DFT results

HISS run on interstitial H in non-crystalline SnO₂, 18 sampled sites that can trap electrons, Fermi level at the conduction band minimum (remark: a learned potential made the glass; not checked against measurements) finished: share of sites whose stable charge is +1 = 100 %